When Ba3Sr4O7 (space group R-3m) (temperature: 300) is calculated with Boltzmann equation in the hybrid HSE06, the average lattice thermal conductivity at 300 K (HSE06) is 3.4 W/m-K, the κL along the lowest-κ direction at 300 K (HSE06, BTE) is 3.17 W/m-K, the lattice thermal conductivity anisotropy ratio κ_max/κ_min at 300 K (BTE, HSE06) is 1.11 and the average phonon broadening relative to mode frequency at 300 K from the BTE with the HSE06 hybrid functional is 4.66 %.
We ran Boltzmann equation in the hybrid HSE06 on ZnInAsTe (space group Pmn21) (temperature: 300) and found that its average lattice thermal conductivity at 300 K (HSE06) is 11.32 W/m-K, its κL along the lowest-κ direction at 300 K (HSE06, BTE) is 10.40 W/m-K, its lattice thermal conductivity anisotropy ratio κ_max/κ_min at 300 K (BTE, HSE06) is 1.22, its average phonon broadening relative to mode frequency at 300 K from the BTE with the HSE06 hybrid functional is 1.26 % and its proportion of lattice thermal conductivity due to interband phonon tunnelling at 300 K (Boltzmann transport, HSE06) is 0.77 %.
When Y6Pt2C (space group C2/m) (temperature: 300) is calculated with Boltzmann equation in the hybrid HSE06 (remark: without scattering by electrons or spins, k-mesh untested; metallic, and in good metals electrons carry most of the heat; the lattice part leaves out scattering by electrons, so may be too high), the average lattice thermal conductivity at 300 K (HSE06) is 2.06 W/m-K, the κL along the lowest-κ direction at 300 K (HSE06, BTE) is 1.74 W/m-K and the lattice thermal conductivity anisotropy ratio κ_max/κ_min at 300 K (BTE, HSE06) is 1.43.
We ran Boltzmann equation in the hybrid HSE06 on CdInAsS (space group Pmn21) (temperature: 300) and found that its average lattice thermal conductivity at 300 K (HSE06) is 12.59 W/m-K, its κL along the lowest-κ direction at 300 K (HSE06, BTE) is 11.37 W/m-K, its lattice thermal conductivity anisotropy ratio κ_max/κ_min at 300 K (BTE, HSE06) is 1.21, its average phonon broadening relative to mode frequency at 300 K from the BTE with the HSE06 hybrid functional is 1.08 % and its proportion of lattice thermal conductivity due to interband phonon tunnelling at 300 K (Boltzmann transport, HSE06) is 0.51 %.
When CdZn4Te5 (space group I-4) (temperature: 300) is calculated with Boltzmann equation in the hybrid HSE06, the average lattice thermal conductivity at 300 K (HSE06) is 8.59 W/m-K, the κL along the lowest-κ direction at 300 K (HSE06, BTE) is 8.38 W/m-K, the lattice thermal conductivity anisotropy ratio κ_max/κ_min at 300 K (BTE, HSE06) is 1.04, the average phonon broadening relative to mode frequency at 300 K from the BTE with the HSE06 hybrid functional is 1.04 % and the proportion of lattice thermal conductivity due to interband phonon tunnelling at 300 K (Boltzmann transport, HSE06) is 1.28 %.
We ran Boltzmann equation in the hybrid HSE06 on Sn5Te6 (space group C2/m) (temperature: 300) (remark: without scattering by electrons; metallic, and in good metals electrons carry most of the heat; the lattice part leaves out scattering by electrons, so may be too high) and found that its average lattice thermal conductivity at 300 K (HSE06) is 1 W/m-K, its κL along the lowest-κ direction at 300 K (HSE06, BTE) is 0.86 W/m-K and its lattice thermal conductivity anisotropy ratio κ_max/κ_min at 300 K (BTE, HSE06) is 1.51.
When Al2CS (space group P-3m1) (temperature: 300) is calculated with Boltzmann equation in the hybrid HSE06+D3, the average lattice thermal conductivity at 300 K (HSE06) is 80.08 W/m-K, the κL along the lowest-κ direction at 300 K (HSE06, BTE) is 6.10 W/m-K, the lattice thermal conductivity anisotropy ratio κ_max/κ_min at 300 K (BTE, HSE06) is 19.19, the average phonon broadening relative to mode frequency at 300 K from the BTE with the HSE06 hybrid functional is 0.45 % and the proportion of lattice thermal conductivity due to interband phonon tunnelling at 300 K (Boltzmann transport, HSE06) is 0.10 %.
When ilmenite sodium niobate (temperature: 300) is calculated with Boltzmann equation in the hybrid HSE06, the average lattice thermal conductivity at 300 K (HSE06) is 4.76 W/m-K, the κL along the lowest-κ direction at 300 K (HSE06, BTE) is 2.57 W/m-K, the lattice thermal conductivity anisotropy ratio κ_max/κ_min at 300 K (BTE, HSE06) is 2.27, the average phonon broadening relative to mode frequency at 300 K from the BTE with the HSE06 hybrid functional is 2.72 % and the proportion of lattice thermal conductivity due to interband phonon tunnelling at 300 K (Boltzmann transport, HSE06) is 7.79 %.
We ran Boltzmann equation in the hybrid HSE06+D3 on Gd2ICl5 (space group Amm2) (temperature: 300) (remark: without scattering by spins) and found that its average lattice thermal conductivity at 300 K (HSE06) is 1.98 W/m-K, its κL along the lowest-κ direction at 300 K (HSE06, BTE) is 0.71 W/m-K and its lattice thermal conductivity anisotropy ratio κ_max/κ_min at 300 K (BTE, HSE06) is 4.64.
When ZnBeSe2 (space group P-4m2) (temperature: 300) is calculated with Boltzmann equation in the hybrid HSE06, the average lattice thermal conductivity at 300 K (HSE06) is 22.86 W/m-K, the κL along the lowest-κ direction at 300 K (HSE06, BTE) is 18.64 W/m-K, the lattice thermal conductivity anisotropy ratio κ_max/κ_min at 300 K (BTE, HSE06) is 1.34, the average phonon broadening relative to mode frequency at 300 K from the BTE with the HSE06 hybrid functional is 0.55 % and the proportion of lattice thermal conductivity due to interband phonon tunnelling at 300 K (Boltzmann transport, HSE06) is 0.21 %.
We ran Boltzmann equation in the hybrid HSE06 on GeMoO4 (space group Cmmm) (temperature: 300) (remark: without scattering by spins) and found that its average lattice thermal conductivity at 300 K (HSE06) is 19.4 W/m-K, its κL along the lowest-κ direction at 300 K (HSE06, BTE) is 15.59 W/m-K and its lattice thermal conductivity anisotropy ratio κ_max/κ_min at 300 K (BTE, HSE06) is 1.53.
We ran Boltzmann equation in the hybrid HSE06 on Al6C3N2 (space group R-3m) (temperature: 300) and found that its average lattice thermal conductivity at 300 K (HSE06) is 25.22 W/m-K, its κL along the lowest-κ direction at 300 K (HSE06, BTE) is 23.02 W/m-K, its lattice thermal conductivity anisotropy ratio κ_max/κ_min at 300 K (BTE, HSE06) is 1.14, its average phonon broadening relative to mode frequency at 300 K from the BTE with the HSE06 hybrid functional is 1.24 % and its proportion of lattice thermal conductivity due to interband phonon tunnelling at 300 K (Boltzmann transport, HSE06) is 2.43 %.